DFT results

* ordered GeSe$_{0.5}$S$_{0.5}$ (Pmc2$_{1}$, no. 26), (001) plane strained biaxially by +1.2%: rev-vdW-DF2 longest distance from Ge to its first shell of neighbours 2.601 Å, strain normal to the (001) plane -0.478 %
* PbB$_{2}$CGe (Ima2, no. 46), 12 GPa: PBEsol longest distance from Ge to its first shell of neighbours 2.136 Å, change in volume -13.06 %
* SnPbSi$_{4}$Ge$_{6}$ (Pm, no. 6), (010) plane strained biaxially by -3%: r²SCAN longest distance from Ge to its first shell of neighbours 2.656 Å, strain normal to the (010) plane 1.655 %
* ordered NiSi$_{0.25}$Ge$_{0.75}$ (Pm, no. 6), (100) plane strained biaxially by +1%: PBEsol longest distance from Ge to its first shell of neighbours 2.809 Å, strain normal to the (100) plane -0.921 %
* RuPdNi$_{2}$Ge$_{4}$ (Pm, no. 6), (001) plane strained biaxially by +1.5%: r²SCAN longest distance from Ge to its first shell of neighbours 2.917 Å, strain normal to the (001) plane -1.518 %
* MnP-type palladium monogermanide, -1% strain applied along the [100] axis: PBE longest distance from Ge to its first shell of neighbours 2.975 Å, mean transverse strain 0.423 %
* Ge$_{2}$BiSbTeSe$_{4}$ (Cm, no. 8), (100) plane strained biaxially by -3.6%: PBE longest distance from Ge to its first shell of neighbours 2.846 Å, strain normal to the (100) plane 3.509 %
* Ti$_{3}$GeO$_{8}$ (Pm, no. 6), +2% strain applied along the [010] axis: PBEsol longest distance from Ge to its first shell of neighbours 1.943 Å, mean transverse strain 0.355 %